Computed values

crystal & symmetry & system & method & remark & result & lab value \\
\hline
CaMgAsN3 & Cc, monoclinic & - & HSE06 hybrid DFT & - & calculated electronic band gap 4.21 eV & - \\
Rb2CuTaTe2Se2 & C2/c, monoclinic & - & r2SCAN+rVV10 & - & density ρ 5.13 g/cc; ΔE vs. competing phases 11 meV/atom; cohesive energy Ec 4.00 eV/atom & - \\
ordered Ga0.75Al0.25N & Cmc2_1, orthorhombic & carriers: holes & HSE06 hybrid DFT & - & smallest eigenvalue of the HSE06 hole effective mass tensor 1.35 mₑ; maximum effective mass of holes over all directions with the HSE06 hybrid functional 1.96 mₑ; assured DOS mass md* for holes from HSE06 2.08 mₑ; HSE06 hole complexity factor 1.5; assured HSE06 complexity factor for holes 1.5; minimum same-k energy spacing between the topmost valence band and the next near the valence band maximum in HSE06 0.00 eV & - \\
Sn3Ge5S12 & P21 & - & r2SCAN meta-GGA & - & density ρ 3.45 g/cc; ΔE vs. competing phases 8 meV/atom; cohesive energy Ec 3.65 eV/atom & - \\
AgZn8Sb16F63 & Cm, monoclinic & - & rev-vdW-DF2 & - & E_form -2.31 eV/atom & - \\
BaYSnP3 & Pnma, orthorhombic & - & r2SCAN+rVV10 & - & E_form -1.04 eV/atom & - \\
Ag16AuTa15O48 & R-3, rhombohedral & - & r2SCANh & - & calculated electronic band gap 2.07 eV & - \\
Ca2Pt2O7 & Fd-3m, cubic & (210) facet & r2SCAN meta-GGA & - & γ_surf 1.58 J/m2 & - \\
Zn3BeS4 & I-42m & (102) surface & r2SCAN meta-GGA & - & valence band maximum below the vacuum level 6.44 eV & - \\
Ba3Hf2O7 & I4/mmm, tetragonal & - & HSE06 hybrid DFT & - & atomic volume 15.8 A^3/atom & - \\
TaW2Ga2B4 & Immm, orthorhombic & V(Ga) (q = 0) & r2SCAN meta-GGA & - & ΔM_tot per vacancy 0.00 μ_B & - \\
Th3AsSe2 & Immm, orthorhombic & - & r2SCAN meta-GGA & - & net magnetization 0.00 μB/atom & - \\
GdSnTaO6 & P2_1/c, monoclinic & - & r2SCAN meta-GGA & - & bulk modulus 154 GPa & - \\
K4LiIrSn9 & I4mm, tetragonal & - & DFT (PBEsol) & - & net magnetization 0.00 μB/atom & - \\
Ag4Mg8Al3CrTe16 & P-4m2, tetragonal & - & r2SCAN meta-GGA & - & E_form -0.69 eV/atom & - \\
Ag2Sb2O7 & Fd-3m, cubic & V(O) (q = 0), under oxygen-rich conditions & r2SCAN meta-GGA & - & energy of formation 0.04 eV & - \\
CaY6ThC10 & P2/m & (001) surface & r2SCAN meta-GGA & on (001), with the saddle 0.38 eV below the gas & Ea(N2(g) dissociative adsorption, r2SCAN) 0.00 eV & - \\
SiS & Cmcm, orthorhombic & - & vdW-DF-cx & - & density ρ 2.26 g/cc; ΔE vs. competing phases 67 meV/atom & SiS (phase not stated): density = 1.85 g/cm³ \\
Y2Se3 & Pnma, orthorhombic & - & r2SCAN+rVV10 & - & E_form -2.19 eV/atom & - \\
FeAsO4 & Pnma, orthorhombic & - & r2SCAN+U+rVV10 & - & density ρ 4.43 g/cc; ΔE vs. competing phases 45 meV/atom & FeAsO4 (monoclinic, P21/c): density = 4.32 g/cm³ (single crystal, specific gravity) \\
Ho7FeI12 & R-3, rhombohedral & - & r2SCAN+rVV10 & - & modulus of rigidity (G) 15 GPa; Young's modulus E 37 GPa & - \\
MgIrGe & Pnma & - & r2SCAN meta-GGA & - & modulus of rigidity (G) 49 GPa; Young's modulus E 132 GPa & - \\
Lu7HfW11SbO48 & P1, triclinic & - & r2SCAN meta-GGA & - & modulus of rigidity (G) 45 GPa; Young's modulus E 115 GPa & - \\
Sr3Hg9TeS11 & P1 & - & r2SCAN+rVV10 & - & density ρ 6.75 g/cc & - \\